Crystal; Space group; System; Theory; DOS near EF (about ±0.2 eV) [states/eV per atom]; Total energy per atom referenced to zero strain [meV/atom]; Mean in-plane stress σ∥ (positive = tensile) [GPa]
HfNiGa; P-62m, no. 189; -3% (0001) biaxial strain; DFT (r2SCAN); 0.439; 11.21; -2.185